Simulation summary

[r2SCAN with HSE06 band edges] tetragonal BaTiO3 (P4mm), Cr on Ti's site, in the growth that favours it most, with chemical potentials relative to the elements of -2.79 eV for Cr and -6.35 eV for Ti (remark: the perfect host is probably unstable at 0 K; not checked against measurements): ΔE_f(q = +2) with the Fermi energy at the VBM = -2.15 eV, ΔE_f(q = +1) with the Fermi energy at the VBM = -0.95 eV, ΔE_f(q = 0) with the Fermi energy at the VBM = 0.54 eV, ΔE_f(q = -1) with the Fermi energy at the VBM = 2.10 eV